DFT results

According to DFT (PBEsol), tetragonal La2RuAlO6 [P4/mmm, #123] has a density of states within about 0.2 eV of the Fermi level of 0.347 states/eV per atom and a spin polarisation near the Fermi level of -7.07 %.

According to DFT-LDA, trigonal SrNbPS6 [P312, #149] (on the lattice of SrNbSbS6) (remark: doubtful) has a density of states within about 0.2 eV of the Fermi level of 0.209 states/eV per atom.

At the DFT-LDA level, cubic In4PN3 [P-43m, #215] shows a volume of 17 Å³/atom.

At the DFT (PBE) level, rhombohedral Hf3WC4 [R-3m, #166] (+1.2% biaxial strain in the (11-20) plane) shows a lattice constant c of 32.03 Å, a density of 13.12 g/cm³, a mean distance to the nearest neighbour of 2.277 Å, a shortest distance from C to its first shell of neighbours of 2.227 Å, a longest distance from C to its first shell of neighbours of 2.340 Å and a strain normal to the (11-20) plane of -0.620 %.

According to DFT (PBEsol), an isolated sheet of AlVSe4 (-0.75% biaxial strain in its plane) has a work function of 5.5 eV.

According to rigid-ion Morse (force field), cubic BaZrO3 [Pm-3m, #221] (+2% biaxial strain in the (111) plane, other dimensions held) has an energy relative to the unstrained cell of 14.48 meV/atom and a mean in-plane stress, positive in tension of 7.474 GPa.

According to MACE-MPA-0 (machine-learned potential), orthorhombic VSi [Cmmm, #65] (on the lattice of TiSi) has a lowest optical phonon at the zone centre (negative if imaginary) of 90.70 cm⁻¹.

At the DFT-LDA level, monoclinic BaMnAsCl [Cm, #8] shows a magnetic moment of 0.0 μB/atom.